Simulation summary

Within r2SCAN, Cd2Mn3O8 [No. 12] is found to have an integrated intensity of the strongest infrared band of 2403 km/mol per formula unit, a total integrated infrared absorption intensity per unit volume of 81.94 km/mol per Å³, a ratio of strongest-line to total infrared intensity (I_max/I_tot) of 20 % and a highest Γ-point phonon frequency without LO–TO splitting of 693 1/cm. Within r²SCAN+U, BaSr2Y2Cu2PtO10 [C2/m] is found to have an integrated intensity of the strongest infrared band of 1646 km/mol per formula unit, a total integrated infrared absorption intensity per unit volume of 44.36 km/mol per Å³, a ratio of strongest-line to total infrared intensity (I_max/I_tot) of 15 % and a highest Γ-point phonon frequency without LO–TO splitting of 647 1/cm.